DFT results

[r²SCAN] amorphous In-Ga-Zn-O (In:Ga:Zn = 1:3:2), 24 Zn atoms, defect-free, quenched sample 2 (remark: not checked against measurements; a learned potential made the glass): mean initial-state Zn 1s binding-energy shift (of the 19 bonded to 4 O, relative to the mean of all) = 0.06 eV, mean initial-state Zn 1s binding-energy shift (of the 4 bonded to 5 O, relative to the mean of all) = -0.17 eV
[r²SCAN] low-density a-InGaZnO4 (ρ = 5.53 g/cm³), 24 Zn atoms, defect-free, quenched sample 6 (remark: not checked against measurements; a learned potential made the glass): mean initial-state Zn 1s binding-energy shift (of the 20 bonded to 4 O, relative to the mean of all) = 0.05 eV, mean initial-state Zn 1s binding-energy shift (of the 4 bonded to 5 O, relative to the mean of all) = -0.26 eV
[r²SCAN] amorphous In-Ga-Zn-O (In:Ga:Zn = 3:2:1), 12 Zn atoms, defect-free, quenched sample 2 (remark: not checked against measurements; a learned potential made the glass): mean initial-state Zn 1s binding-energy shift (of the 8 bonded to 4 O, relative to the mean of all) = 0.13 eV, mean initial-state Zn 1s binding-energy shift (of the 4 bonded to 5 O, relative to the mean of all) = -0.25 eV